Computed values

| Crystal | Space group | Case | Functional | Remark | Result |
|---|---|---|---|---|---|
| tetragonal LaLuZrGa2 | I-4m2 | pressurized to 2 GPa | HSE06 | - | lowest optical phonon at the zone centre (negative if imaginary) 87.96 cm⁻¹ |
| orthorhombic TaNb5As2P4 | Imm2 | - | PBEsol | without LO-TO splitting | highest zone-center phonon 389 cm⁻¹ |